Calculated properties

When O vacancy near the amorphous ZrO2/amorphous Al2O3 interface (0.1 Å deep in a-Al2O3, measured from interface 1) is calculated with HSE06 (remark: one site in one model; a metastable level; the glass itself may hold the carrier; includes a wider rearrangement of the stack; a lower structure may be missing; this method missed its lab check), the E(+2/+1) − EV, with EV of amorphous ZrO2 is 4.72 eV.